{"formula": "Gd-doped monoclinic HfO2 (P21/c) with Gd on 12.5% of cation sites and charge-compensating vacancies on 3.12% of O sites", "case": "0% biaxial strain relative to the polar phase's (001) plane, lowest-energy orientation for this phase, one Hf28Gd4O62 SQS cell", "xc": "HSE06 on r²SCAN+rVV10 geometries", "remark": "not checked against measurements; 4f levels left out", "highest filled level relative to the polar Pca21 film's (aligned at the anions) [eV]": -0.05, "lowest empty level relative to the polar Pca21 film's (aligned at the anions) [eV]": -0.09}
{"formula": "tetragonal-phase Hf0.5Zr0.5O2 with space group P42/nmc", "case": "+3% biaxial strain relative to the polar phase's (101) plane, lowest-energy orientation for this phase, one Hf16Zr16O64 SQS cell", "xc": "HSE06 on r²SCAN+rVV10 geometries", "remark": "not checked against measurements; the tetragonal cell is distorted, and is tetragonal only on average", "highest filled level relative to the polar Pca21 film's (aligned at the anions) [eV]": -0.17, "lowest empty level relative to the polar Pca21 film's (aligned at the anions) [eV]": 0.14}
{"formula": "antipolar orthorhombic (Pbca) HfO2 with La on 6.25% of the cation sites and compensating vacancies on 1.56% of the O sites", "case": "clamped to the polar phase's (001) plane at -1% biaxial strain, in its own lowest orientation, one quasi-random Hf30La2O63 cell", "xc": "HSE06 on r²SCAN+rVV10 geometries", "remark": "not checked against measurements", "highest filled level relative to the polar Pca21 film's (aligned at the anions) [eV]": -0.04, "lowest empty level relative to the polar Pca21 film's (aligned at the anions) [eV]": 0.05}
{"formula": "barium-doped Hf0.5Zr0.5O2 in the polar Pca2_1 phase, Ba on 3.12% of cation sites with compensating V_O on 1.56% of O sites", "case": "+3% biaxial strain relative to the polar phase's (111) plane, lowest-energy orientation for this phase, one Zr16Hf15BaO63 SQS cell", "xc": "HSE06 on r²SCAN+rVV10 geometries", "remark": "not checked against measurements", "highest filled level relative to the polar Pca21 film's (aligned at the anions) [eV]": 0.00, "lowest empty level relative to the polar Pca21 film's (aligned at the anions) [eV]": 0.00}
{"formula": "La/Ta co-doped tetragonal ZrO2 (P42/nmc) with 6.25% La and 6.25% Ta on the cation sites", "case": "0% biaxial strain relative to the polar phase's (001) plane, lowest-energy orientation for this phase, one Zr28La2Ta2O64 SQS cell", "xc": "HSE06 on r²SCAN+rVV10 geometries", "remark": "not checked against measurements", "highest filled level relative to the polar Pca21 film's (aligned at the anions) [eV]": -0.16, "lowest empty level relative to the polar Pca21 film's (aligned at the anions) [eV]": 0.15}
{"formula": "lanthanum-doped HfO2 in the polar Pca2_1 phase, La on 12.5% of cation sites with compensating V_O on 3.12% of O sites", "case": "0% biaxial strain relative to the polar phase's (001) plane, lowest-energy orientation for this phase, one Hf28La4O62 SQS cell", "xc": "HSE06 on r²SCAN+rVV10 geometries", "remark": "not checked against measurements", "highest filled level relative to the polar Pca21 film's (aligned at the anions) [eV]": 0.00, "lowest empty level relative to the polar Pca21 film's (aligned at the anions) [eV]": 0.00}
{"formula": "Sr-doped monoclinic HfO2 (P21/c) with Sr on 6.25% of cation sites and charge-compensating vacancies on 3.12% of O sites", "case": "+2% biaxial strain relative to the polar phase's (001) plane, lowest-energy orientation for this phase, one Hf30Sr2O62 SQS cell", "xc": "HSE06 on r²SCAN+rVV10 geometries", "remark": "not checked against measurements", "highest filled level relative to the polar Pca21 film's (aligned at the anions) [eV]": 0.12, "lowest empty level relative to the polar Pca21 film's (aligned at the anions) [eV]": 0.07}
{"formula": "polar orthorhombic Hf0.5Zr0.5O2 (Pca2₁) with N on 3.12% of anion sites, charge-compensated by vacancies on 1.56% of O sites", "case": "-2% biaxial strain relative to the polar phase's (111) plane, lowest-energy orientation for this phase, one Hf16Zr16O61N2 SQS cell", "xc": "HSE06 on r²SCAN+rVV10 geometries", "remark": "not checked against measurements", "highest filled level relative to the polar Pca21 film's (aligned at the anions) [eV]": 0.02, "lowest empty level relative to the polar Pca21 film's (aligned at the anions) [eV]": 0.00}
{"formula": "La-doped antipolar orthorhombic Pbca Hf0.5Zr0.5O2 with 12.5% La on the cation sites and 3.12% charge-compensating O vacancies on the O sites", "case": "+2% biaxial strain relative to the polar phase's (111) plane, lowest-energy orientation for this phase, one Hf14Zr14La4O62 SQS cell", "xc": "HSE06 on r²SCAN+rVV10 geometries", "remark": "not checked against measurements; the polar phase is strongly distorted", "highest filled level relative to the polar Pca21 film's (aligned at the anions) [eV]": -0.05, "lowest empty level relative to the polar Pca21 film's (aligned at the anions) [eV]": -0.11}